[DFT (r2SCAN)] BaRhGa in P213: mean Bader basin volume (Ba) = 28.3 Å³, mean Bader basin volume (Rh) = 27.8 Å³, mean Bader basin volume (Ga) = 22.2 Å³
[DFT (r2SCAN)] Ca2MgSn2 intermetallic in P4/mbm, No. 127: mean Bader basin volume (Ca) = 16.0 Å³, mean Bader basin volume (Mg) = 13.5 Å³, mean Bader basin volume (Sn) = 48.8 Å³
[DFT (r2SCAN)] LaIr2Zn4 intermetallic in P42/mnm, No. 136: mean Bader basin volume (La) = 20.2 Å³, mean Bader basin volume (Ir) = 23.4 Å³, mean Bader basin volume (Zn) = 13.3 Å³
[DFT (r2SCAN)] HfZn2Sn intermetallic in P4/mmm, No. 123: mean Bader basin volume (Hf) = 15.6 Å³, mean Bader basin volume (Zn) = 16.3 Å³, mean Bader basin volume (Sn) = 22.9 Å³
[DFT (r2SCAN)] BaCu10P4 (barium copper phosphide) in C2/m, No. 12: mean Bader basin volume (Ba) = 23.1 Å³, mean Bader basin volume (Cu) = 12.1 Å³, mean Bader basin volume (P) = 17.5 Å³
[DFT (r2SCAN)] Na2HoWO4(PO4) in Ibca: mean Bader basin volume (Na) = 9.8 Å³, mean Bader basin volume (Ho) = 12.2 Å³, mean Bader basin volume (W) = 11.7 Å³, mean Bader basin volume (P) = 2.7 Å³, mean Bader basin volume (O) = 17.2 Å³
[DFT (r2SCAN)] V3CoRh6 intermetallic in P21/m, No. 11: mean Bader basin volume (V) = 9.4 Å³, mean Bader basin volume (Co) = 10.8 Å³, mean Bader basin volume (Rh) = 15.6 Å³
[DFT (r2SCAN)] Pd15Cu4Au intermetallic in P4/mmm, No. 123: mean Bader basin volume (Pd) = 15.1 Å³, mean Bader basin volume (Cu) = 11.1 Å³, mean Bader basin volume (Au) = 17.0 Å³
[DFT (r2SCAN)] SrY2S3 (strontium yttrium sulfide) in Immm, No. 71: mean Bader basin volume (Sr) = 17.4 Å³, mean Bader basin volume (Y) = 15.9 Å³, mean Bader basin volume (S) = 29.2 Å³
[r2SCAN+rVV10] C25H27N3O4 in P1: mean Bader basin volume (C) = 9.7 Å³, mean Bader basin volume (H) = 6.4 Å³, mean Bader basin volume (O) = 16.7 Å³, mean Bader basin volume (N) = 11.8 Å³
[DFT (r2SCAN)] Ni7Au2 intermetallic in P-31m, No. 162: mean Bader basin volume (Ni) = 11.2 Å³, mean Bader basin volume (Au) = 16.4 Å³
[r2SCAN+rVV10] Cs2TlHCl6 in I4mm: mean Bader basin volume (Cs) = 37.8 Å³, mean Bader basin volume (Tl) = 18.6 Å³, mean Bader basin volume (H) = 4.0 Å³, mean Bader basin volume (Cl) = 31.8 Å³
[DFT (r2SCAN)] EuAl2As2O7 in R32, No. 155: mean Bader basin volume (Eu) = 19.9 Å³, mean Bader basin volume (Al) = 3.5 Å³, mean Bader basin volume (As) = 18.9 Å³, mean Bader basin volume (O) = 16.9 Å³
[DFT (r2SCAN)] Ca3Rh6P5 in Pmmn: mean Bader basin volume (Ca) = 12.4 Å³, mean Bader basin volume (Rh) = 17.4 Å³, mean Bader basin volume (P) = 17.3 Å³
[DFT (r2SCAN)] SrPdAgIn in R3m: mean Bader basin volume (Sr) = 21.2 Å³, mean Bader basin volume (Pd) = 27.0 Å³, mean Bader basin volume (Ag) = 26.7 Å³, mean Bader basin volume (In) = 25.9 Å³
[r2SCAN+U+rVV10] Ca5Mn3Cl16 (calcium manganese chloride) in Cm, No. 8: mean Bader basin volume (Ca) = 13.0 Å³, mean Bader basin volume (Mn) = 11.5 Å³, mean Bader basin volume (Cl) = 32.8 Å³